Calculated properties

r²SCAN on r²SCAN+rVV10 geometries gives an F atom (bonded to Si, and to Ti of the surface; one of 4 alike) of intact adsorbed SiF4 on clean TiN(100) surface (coverage 0.86 per nm²) a Bader effective charge of fluorine in the ground state of -0.84 e, a final-state Bader charge of F, including the core-hole charge of -0.09 e and an increase in the adsorbate's Bader electron population with the core hole (an overestimate of the charge transfer) of 0.40. r²SCAN on r²SCAN+rVV10 geometries gives an F atom (in a molecule with no bond to the surface; bonded to C; one of 6 alike) of intact adsorbed hexafluoroacetylacetone (enol) on α-cristobalite SiO2(101) surface with 4.9 single silanol groups per nm² (coverage 0.61 per nm²) a Bader effective charge of fluorine in the ground state of -0.66 e, a final-state Bader charge of F, including the core-hole charge of 0.07 e, an increase in the adsorbate's Bader electron population with the core hole (an overestimate of the charge transfer) of 0.04 and a highest minus lowest initial-state F 1s core-level shift (CLS) among like atoms of 0.18 eV. r²SCAN gives one fluorine atom introduced into the amorphous Ta4N5 structure (in one cell, at the highest saddle of the easiest endless path, with nearby atoms Ta 2.00, Ta 2.15, N 2.16, N 2.21 Å away) (remark: a learned potential made the glass) a Bader atomic charge q(F) of -0.76 e, an approximate V̄_F per atom of 7.3 Å^3 and a maximum host-atom displacement (N atom) of 0.59 Å. r²SCAN on r²SCAN+rVV10 geometries gives an F atom (bonded to Si of the surface; one of 2 alike) of reacted F2 (split into 2 × F (on Si)) on Si(110) slab with every first-layer Si singly terminated by H (coverage 0.80 per nm²) (remark: other products may be lower) a Bader effective charge of fluorine in the ground state of -0.85 e, a final-state Bader charge of F, including the core-hole charge of -0.04 e, an increase in the adsorbate's Bader electron population with the core hole (an overestimate of the charge transfer) of 0.17 and a highest minus lowest initial-state F 1s core-level shift (CLS) among like atoms of 0.15 eV. r²SCAN on r²SCAN+rVV10 geometries gives an F atom (bonded to Mo, and to Hf of the surface) of intact adsorbed MoF6 on am-HfO2 with a surface OH concentration of 6.7 per nm² (coverage 0.84 per nm²) (remark: one small patch, and a learned potential made the glass; partly dissociated, with a bond stretched by over 18%; a bond of the surface opens) a Bader effective charge of fluorine in the ground state of -0.72 e, a final-state Bader charge of F, including the core-hole charge of -0.02 e and an increase in the adsorbate's Bader electron population with the core hole (an overestimate of the charge transfer) of 0.16. r²SCAN on r²SCAN+rVV10 geometries gives an F atom (bonded to P; accepting 2 H bonds from O; one of 4 alike) of intact adsorbed PF5 on hydroxylated α-Al2O3(0001) surface with 15.3 bridging OH groups per nm² (coverage 0.73 per nm²) (remark: at best metastable, as a reacted form is lower; a bond of the surface opens) a Bader effective charge of fluorine in the ground state of -0.81 e, a final-state Bader charge of F, including the core-hole charge of -0.02 e, an increase in the adsorbate's Bader electron population with the core hole (an overestimate of the charge transfer) of 0.14 and a highest minus lowest initial-state F 1s core-level shift (CLS) among like atoms of 0.17 eV. r²SCAN on r²SCAN+rVV10 geometries predicts that an F atom (in C4F6; bonded to C; F-C 1.29 Å; one of 2 alike) of reacted octafluorocyclobutane (split into C4F6 (on Ta) and 2 × F (on Ta)) on clean c-TaN(100) with a distorted structure (coverage 0.65 per nm²) (remark: the thin slab distorts; the surface is metastable, as it has a lower form; other products may be lower) has a Bader effective charge of fluorine in the ground state of -0.65 e, a final-state Bader charge of F, including the core-hole charge of 0.00 e and an increase in the adsorbate's Bader electron population with the core hole (an overestimate of the charge transfer) of 0.80. r²SCAN on r²SCAN+rVV10 geometries gives an F atom (in C2F3O2, which has no bond to the surface; bonded to C; one of 3 alike) of reacted CF3COOH (split into C2F3O2 (with no bond to the surface) and H (on N)) on β-Si3N4(0001) (6.0 NH2/nm², 6.0 NH/nm²) (coverage 0.67 per nm²) (remark: other products may be lower) a Bader effective charge of fluorine in the ground state of -0.67 e, a final-state Bader charge of F, including the core-hole charge of 0.07 e, an increase in the adsorbate's Bader electron population with the core hole (an overestimate of the charge transfer) of 0.07 and a highest minus lowest initial-state F 1s core-level shift (CLS) among like atoms of 0.09 eV. r²SCAN on r²SCAN+rVV10 geometries predicts that an F atom (in FN; bonded to N) of reacted NF3 (split into FN (on Ru) and 2 × F (on Ru)) on Ru(0001) with a quarter monolayer of atomic oxygen adsorbed at hcp hollows in a (2×2) arrangement (coverage 0.99 per nm²) (remark: other products may be lower) has a Bader effective charge of fluorine in the ground state of -0.31 e, a final-state Bader charge of F, including the core-hole charge of 0.12 e and an increase in the adsorbate's Bader electron population with the core hole (an overestimate of the charge transfer) of 0.79. r²SCAN on r²SCAN+rVV10 geometries gives an F atom (bonded to Ti, and to Al of the surface; one of 2 alike) of intact adsorbed TiF4 on clean RuAl(110) surface (coverage 1.00 per nm²) a Bader effective charge of fluorine in the ground state of -0.84 e, a final-state Bader charge of F, including the core-hole charge of -0.10 e and an increase in the adsorbate's Bader electron population with the core hole (an overestimate of the charge transfer) of 0.42. r²SCAN gives a F–Na defect pair (F_O–Na_Zn) in zinc oxide (charge 0, atom: F with 3 Zn at 2.10 to 2.13 Å and 1 Na at 2.19 Å, part of the defect) a ground-state partial charge on fluorine from Bader analysis of -0.81 e. r²SCAN on r²SCAN+rVV10 geometries predicts that an F atom (bonded to Si of the surface; one of 3 alike) of reacted SF6 (split into F3S (on Co) and 3 × F (on Si)) on CoSi2(111) without adsorbates, its outer trilayer consisting of one Co plane between two Si planes (coverage 0.91 per nm²) (remark: other products may be lower) has a Bader effective charge of fluorine in the ground state of -0.86 e, a final-state Bader charge of F, including the core-hole charge of -0.09 e, an increase in the adsorbate's Bader electron population with the core hole (an overestimate of the charge transfer) of 0.38 and a highest minus lowest initial-state F 1s core-level shift (CLS) among like atoms of 0.05 eV.